DFT results

1. InGaZnO$_{4}$ (amorphous, low density, 5.24 g/cm³), In atom (with a share of the trapped electrons; neighbours O at 2.10, 2.17, 2.20, 2.24 and 2.32 Å; nearest metal In at 2.86 Å; 1.98 Å from the defect) at an O vacancy with one H 2.6 Å away (charge -1; as H on metal; the missing O was bonded to 2 In and 2 Zn; the metals nearest to the vacant site are In at 1.6 Å, In at 2.0 Å, Zn at 2.2 Å, Zn at 2.3 Å and Ga at 3.4 Å): r2SCAN (remark: a learned potential made the glass; metals trap two of the electrons, and in HSE06 such forms are almost never as stable as charge +1) increase in s-electron count within the atomic sphere relative to the same atom without the defect 0.05
2. amorphous oxide of In and Ga in the atomic ratio 1:2, In atom (with a share of the trapped electrons; neighbours O at 2.10, 2.10 and 2.17 Å; nearest metal Ga at 2.50 Å; 4.76 Å from the defect) at interstitial H (charge -1; as a hydroxyl; nearest metals Ga at 2.3 Å, Ga at 2.4 Å, Ga at 2.6 Å, Ga at 3.0 Å and In at 3.3 Å): r2SCAN (remark: a learned potential made the glass; metals trap two of the electrons, and in HSE06 such forms are almost never as stable as charge +1) increase in s-electron count within the atomic sphere relative to the same atom without the defect 0.21